Crystal	Space group	Functional	Result
ZnSe3O9	Cc, monoclinic	r2SCAN	electrons per atom (filled shells, Zn 3d) 9.9; band centre from the valence band top (filled shells, Zn 3d) -3.67 eV; electrons per atom (filled shells, Se 4p) 1.7; band centre from the valence band top (filled shells, Se 4p) -5.01 eV; electrons per atom (filled shells, O 2p) 4.8; band centre from the valence band top (filled shells, O 2p) -2.40 eV
Mg-Pd-Ag-Sn compound MgPdAgSn	F-43m, cubic	r2SCAN	states at Fermi level with spin-orbit coupling 0.24 per eV per atom
SiAs4Te7	P-3m1	HSE06	calculated least direct gap 0.37 eV; calculated band gap with spin-orbit coupling 0.16 eV; calculated least direct gap with spin-orbit coupling 0.32 eV
Ca-Au-Ga compound Ca8AuGa2	C2/m, monoclinic	r2SCAN	states at Fermi level with spin-orbit coupling 0.54 per eV per atom